1. HfIn<sub>2</sub>Pt<sub>2</sub> (C2/m, no. 12): HSE06 density of states within about 0.4 eV of the Fermi energy 0.199 states/eV per atom, ΔE<sub>mix</sub> vs. P-3m1 Hf<sub>3</sub>Pt<sub>2</sub> and P-3m1 In<sub>3</sub>Pt<sub>2</sub> -124.0 meV per atom